Calculated properties

DFT-PBEsol predicts that HfWZr2Si4 [Pm] has a calculated band gap of 0.0 eV.
DFT (r2SCAN) gives TiMo4Cr3N8 [P3m1] (at 2 GPa) a mean atomic volume of 9 Å³ per atom.
hybrid DFT (HSE06) predicts that ScAgSe2 [P2_12_12_1] has a calculated band gap of 1.7 eV.
PET-OMAD-S (machine-learned potential) predicts that Cd4S2SeTe [R3m] has an elastic modulus C44 of 13.76 GPa.